DFT results

When a Ga atom (bonded to 4 O at 1.83 to 1.89 Å) in amorphous InGaZnO4 (cooled at 270 K/ps) (defect-free, quenched sample 1) is calculated with LAK on r2SCAN geometries (remark: such values missed their lab check; a learned potential made the glass; the sign means little, as η is near 1), the NQCC C_Q for Ga-71 is 12.9 MHz.